DFT results

compound  system  method  remark  transition-state Bader charge of the reacting Ru atom [e]  transition-state Bader charge of the reacting Ta atom [e]  transition-state Bader charge of the reacting N atom [e]
Ru(0001) (clean surface)  reaction Ta(NtBu)(NMe2)3 → Ta(NMe2)3* + NtBu* (Ta(NtBu)(NMe2)3 = (tert-butylimido)tris(dimethylamido)tantalum), 1.01 nm² supercell  r²SCAN+rVV10  crowded by its periodic images  0.17  1.97  -1.11